DFT results

Compound  Symmetry  Theory  Shear modulus [GPa]  Young's modulus [GPa]  experiment
Ti6SnSb  Pm-3  r²SCAN  61  155  -
HfTi2C3  P-3m1  r²SCAN  189  453  -
CuTi4Se8  C2/m  r2SCAN+rVV10  35  87  -
Co7Ni2  Cmcm  r²SCAN  95  250  -
Zn2HfO4  C2/m  r²SCAN  49  127  -
Pt2Mo-type MoNi2  -  r2SCAN+rVV10  106  281  -
Sc2Ge2O7  P21/c  r²SCAN  65  169  -
YZnAsO  P4/nmm  r2SCAN+rVV10  43  110  -
RbScMo2O8  P-3m1  r2SCAN+rVV10  21  53  -
ZrNb5C6  C2/m  r²SCAN  207  504  -
Ti2Ta2C3  C2/m  r²SCAN  149  368  -
SrIrAs  P213  r2SCAN+rVV10  26  71  -
K2Sn2S3  I213  r2SCAN+rVV10  4  11  -
Sm3Co6Sn5  Immm  PBEsol  55  142  -
GaBi2Te  P4/mmm  r2SCAN+rVV10  18  48  -
Cr2TcS4  C2/m  r²SCAN  71  170  -
YNi4In6  I-42m  r²SCAN  56  142  -
RbLa2CuS4  Cmcm  r²SCAN  26  67  -
L21 Co2ZnGe  -  r²SCAN  85  221  -
TiVB4  P6/mmm  r²SCAN  262  598  -
NbMn2B4  Immm  r²SCAN  212  497  -
BSb  F-43m  r²SCAN  92  213  -
Ce6NbO12  R-3  r²SCAN  62  164  -
Ce2Co2Ge2C  C2/m  r²SCAN  56  138  -
ZnIn5S8  F-43m  PBEsol  18  49  -
Hg3TeSe2  Cc  r2SCAN+rVV10  13  35  -
BiTa3O9  Pnma  r2SCAN+rVV10  104  259  -
GaV2O4  I41/amd  r2SCAN+U  73  195  -
CuHgTeI  Pna21  r²SCAN  11  29  -
Li2SrSiO4  P3121  r²SCAN  62  152  -
α-Mg2GeO4  -  r2SCAN+rVV10  76  190  shear modulus = 72 GPa (olivine, single crystal, 298 K, isotropic average)
Hf3BN2  Cmcm  PBEsol  157  390  -